Calculated properties

I4/mmm MoSi2(101) on C2/m Al2O3(100) by r2SCAN+rVV10 -> shortest nearest-neighbor distance across the interface 2.93 Å, interface dipole (ID) 0.38 eV
hcp Er (0001) contact to InSe (0001) [P6<sub>3</sub>/mmc] by r2SCAN+rVV10 with HSE06 band edges (remark: this method failed a lab check: a barrier's change between two metals on one substrate; 4f levels left out) -> electron injection barrier 0.83 eV, hole injection barrier 0.29 eV
rhombohedral Ni<sub>3</sub>C (10-14) with a cubic TiIr<sub>3</sub> (110) overlayer by r2SCAN+rVV10 -> interfacial work of separation 4.90 J/m², shortest nearest-neighbor distance across the interface 2.01 Å, contact potential difference -0.03 eV
rock-salt KF (100) with a cubic YB<sub>12</sub> (100) overlayer by r2SCAN+rVV10 -> shortest nearest-neighbor distance across the interface 2.30 Å, interface dipole (ID) 2.54 eV
Sb(0001) on YPO4(100) (zircon structure) by r2SCAN+rVV10 -> equilibrium interfacial distance d<sub>0</sub> 2.56 Å
P-6m2 TaN(10-10) on P42/mnm GeO2(100) by r2SCAN+rVV10 -> shortest nearest-neighbor distance across the interface 2.05 Å, interface dipole (ID) -1.26 eV
Mg<sub>0.4375</sub>Zn<sub>0.5625</sub>Se/ZnSe, (110) orientation, at the in-plane lattice constant of GaAs by HSE06+SOC -> conduction band step from Mg0.4375Zn0.5625Se to ZnSe -0.190 eV, valence band step from ZnSe to Mg0.4375Zn0.5625Se -0.263 eV, theoretical energy gap of Mg0.4375Zn0.5625Se 2.771 eV, theoretical energy gap of ZnSe 2.318 eV
Au(001) contact on GaAs(001) with Ga replaced by Al at the interface, 1.56×10¹⁴ atoms/cm² by DFT-HSE06 (remark: a coarse k-mesh; an idealized interface; the same calculation in r2SCAN failed its lab check on Si and Ge) -> change in electron barrier height upon doping 0.03 eV
Zn<sub>0.7</sub>Hf<sub>0.3</sub>O<sub>1.3</sub> on top of 4H-SiC by r2SCAN with hybrid band edges (remark: a learned potential made the glass) -> valence-edge offset (barrier for holes) 1.787 eV
NbPt<sub>2</sub>/GaN (0001) contact by r2SCAN with HSE06 band edges (remark: this method failed its lab check) -> electron injection barrier 0.97 eV, hole injection barrier 2.19 eV
Mo<sub>3</sub>Ga/CdS (000-1) contact by DFT-r2SCAN -> interface energy E<sub>int</sub> 1.12 J/m²
ZrPd<sub>3</sub>/Ge (100) contact by r2SCAN with HSE06 band edges (remark: this method failed its lab check) -> electron injection barrier 0.58 eV, hole injection barrier 0.07 eV
HfRu/CdSe (10-10) contact by DFT-r2SCAN -> interface energy E<sub>int</sub> 0.63 J/m²
LaPd5 on GaAs(001) by r2SCAN with HSE06 band edges (remark: this method failed its lab check) -> electron injection barrier 0.79 eV, hole injection barrier 0.44 eV
Ge<sub>0.4</sub>Zr<sub>0.6</sub>O<sub>2</sub> on top of Si by DFT-r2SCAN (remark: a learned potential made the glass; this method failed its lab check) -> insulator density 4.411 g/cm3, ion-clamped dielectric constant of the insulator 3.537
tetragonal TaO<sub>2</sub> (100) contact to hexagonal MoSe<sub>2</sub> (0001) by r2SCAN+rVV10 with HSE06 band edges (remark: this method failed a lab check: a barrier's change between two metals on one substrate) -> electron injection barrier 0.31 eV, hole injection barrier 1.09 eV
monoclinic Pb<sub>2</sub>O<sub>3</sub> (10-1) with a cubic BAs (110) overlayer by r2SCAN+rVV10 -> interfacial work of separation 2.32 J/m², shortest nearest-neighbor distance across the interface 1.34 Å, interface dipole (ID) -0.05 eV
Ti3Pt5 on Ga2AsSb(001) by r2SCAN with HSE06 band edges (remark: this method failed its lab check) -> electron injection barrier 0.18 eV, hole injection barrier 0.23 eV
crystalline W<sub>3</sub>Hf on ZrO<sub>2</sub>, with 4.5 interfacial O atoms per nm² by DFT-r2SCAN (remark: a learned potential made the glass; this method failed its lab check) -> effective work function (EWF) 3.728 eV
Pnma NaMgF3(101) on Ia-3 Lu2O3(100) by r2SCAN+rVV10 with HSE06 band edges -> valence band step from Lu<sub>2</sub>O<sub>3</sub> to NaMgF<sub>3</sub> -3.88 eV, conduction band step from Lu<sub>2</sub>O<sub>3</sub> to NaMgF<sub>3</sub> 0.01 eV
HfO<sub>2</sub> (001) [Pbca] with a cubic Ca<sub>3</sub>BiN (100) overlayer by r2SCAN+rVV10 -> interfacial work of separation 1.81 J/m², shortest nearest-neighbor distance across the interface 1.98 Å, interface dipole (ID) -2.72 eV
InP0.4375As0.5625/GaSb, (110) orientation, at the in-plane lattice constant of InP0.4375As0.5625 by HSE06+SOC -> conduction band step from InP0.4375As0.5625 to GaSb 0.776 eV, valence band step from GaSb to InP0.4375As0.5625 -0.901 eV, theoretical energy gap of InP0.4375As0.5625 0.742 eV, theoretical energy gap of GaSb 0.617 eV
tetragonal CdSnP<sub>2</sub> (100)/tetragonal CdGeAs<sub>2</sub> (100) interface, lattice match 3 by r2SCAN+rVV10 with dielectric-dependent hybrid r2SCAN band edges (remark: not checked against measurements) -> valence band step from CdGeAs<sub>2</sub> to CdSnP<sub>2</sub> -0.44 eV, conduction band step from CdGeAs<sub>2</sub> to CdSnP<sub>2</sub> 0.40 eV
film of Cd (0001) on tungsten carbide-structured TaN (10−10) by r2SCAN+rVV10 -> interfacial work of separation 0.95 J/m², work of adhesion W<sub>ad</sub> (at most 2γ_metal) 0.92 J/m², wetting angle θ 0 °, equilibrium interfacial distance d<sub>0</sub> 2.63 Å
CsCl-type PrHg (110) contact to β-Ag<sub>2</sub>MoO<sub>4</sub> (110) by r2SCAN+rVV10 with HSE06 band edges (remark: this method failed a lab check: a barrier's change between two metals on one substrate; 4f levels left out) -> electron injection barrier 1.10 eV, hole injection barrier 2.39 eV
La<sub>2</sub>Sr<sub>2</sub>O<sub>5</sub> on top of 4H-SiC by r2SCAN with hybrid band edges (remark: a learned potential made the glass) -> valence-edge offset (barrier for holes) 1.511 eV
AgTaO3/Sr0.5Ca0.5Hf0.5Ti0.5O3 on SrTiO3(001) by a dielectric-dependent hybrid+SOC (remark: this method failed a lab check: barrier for electrons) -> conduction band step from AgTaO<sub>3</sub> to Sr<sub>0.5</sub>Ca<sub>0.5</sub>Hf<sub>0.5</sub>Ti<sub>0.5</sub>O<sub>3</sub> 0.697 eV
trigonal SrMg2As2(10-11) covered by cubic Cs2PtCl6(110) by r2SCAN+rVV10 -> interfacial work of separation 0.42 J/m², shortest nearest-neighbor distance across the interface 2.33 Å, interface dipole (ID) 1.10 eV
zinc-blende AlSb (110) with a cubic HfRu (110) overlayer by r2SCAN+rVV10 (remark: this method failed a lab check: work of separation) -> interfacial work of separation 2.42 J/m²
Os(0001) on YF3(111) (β-YF3 structure) by r2SCAN+rVV10 (remark: this method failed a lab check: a work of adhesion's change between two substrates) -> interfacial work of separation 0.70 J/m², work of adhesion W<sub>ad</sub> (at most 2γ_metal) 0.70 J/m², wetting angle θ 144 °
In<sub>0.125</sub>Al<sub>0.375</sub>Ga<sub>0.5</sub>N/GaN, (0001) orientation, at the in-plane lattice constant of GaN by HSE06+SOC -> conduction band step from In<sub>0.125</sub>Al<sub>0.375</sub>Ga<sub>0.5</sub>N to GaN -0.049 eV, theoretical energy gap of GaN 3.223 eV
Si in place of Ga or In at the interface of TiN(001) on In0.5Ga0.5As(001), 0.72×10¹⁴ per cm² by DFT-r2SCAN (remark: a nearly equal site gives another shift; the Fermi level reaches a band edge; an idealized interface; this method failed its lab check on Si and Ge) -> change in electron barrier height upon doping -0.37 eV